Ta₂W₂Ir (I4/mmm) by r2SCAN meta-GGA -> V/N 16.4 Å³/atom
K2ZrTaC6 (Fm-3m) by DFT-LDA -> V/N 15.8 Å³/atom
NbMoIr₆ (P6̄m2), +2.4% [11̄00] uniaxial strain by PET-MAD-S 1.6 (machine-learned potential) -> V/N 14.9 Å³/atom
KCO2H (Cmcm), +1% biaxial strain in the (100) plane by optPBE-vdW -> V/N 14.2 Å³/atom